At the TASK on r²SCAN geometries level, α-Ga2O3 (R-3c) with Ce on 3.12% of the Ga sites (1.3×10²¹ cm⁻³) (periodic array of neutral dopants, at the undoped r2SCAN lattice, no spin-orbit coupling) (remark: the same calculation in HSE06 missed its lab check; dopant states pin the Fermi level, so the carrier count is an estimate) shows a computed ΔE_g on doping (host-like band edges) of 0.153 eV.
According to r²SCAN, cubic SrTiO3 (Pm-3m) with a 6.25% Ge fraction on the Ti sublattice (1.0×10²¹ cm⁻³) (periodic array of neutral dopants, at the undoped r2SCAN lattice, no spin-orbit coupling) (remark: the same calculation in HSE06 missed its lab check) has a computed ΔE_g on doping (host-like band edges) of 0.030 eV.
According to TASK on r²SCAN geometries, AlP:Mg (F-43m, [Mg] = 1.5×10²¹ cm⁻³, 6.25% of the Al sublattice) (periodic array of neutral dopants, at the undoped r2SCAN lattice, no spin-orbit coupling) (remark: the same calculation in HSE06 missed its lab check) has a computed ΔE_g on doping (host-like band edges) of -0.027 eV.
According to LAK on r²SCAN geometries, wurtzite CdS, space group P6₃mc (No. 186), doped with Al at 2.78% of the Cd sites (5.5×10^20 cm^-3) (periodic array of neutral dopants, at the undoped r2SCAN+rVV10 lattice, no spin-orbit coupling) (remark: the same calculation in HSE06 missed its lab check) has a computed ΔE_g on doping (host-like band edges) of -0.017 eV.
At the r²SCAN level, Zn-doped Si3Ge (P-4m2, 2.08% of Si sites substituted, 7.5×10²⁰ cm⁻³) (ordered alloy, periodic array of neutral dopants, site beside 2 Si and 2 Ge, at the undoped r2SCAN lattice, site symmetry mm2, no spin-orbit coupling) (remark: the same calculation in HSE06 missed its lab check; another form is close in energy, and other methods may prefer it) shows a computed ΔE_g on doping (host-like band edges) of -0.156 eV.
At the TASK on r²SCAN geometries level, heavily beryllium-doped germanium (Fd-3m, 3.12% of sites substituted, 1.4×10²¹ cm⁻³) (periodic array of neutral dopants, at the undoped r2SCAN lattice, no spin-orbit coupling, conduction band edge taken at L) (remark: the same calculation in HSE06 missed its lab check; the band edge that is followed isn't the host's outermost in this method) shows a computed ΔE_g on doping (host-like band edges) of -0.058 eV.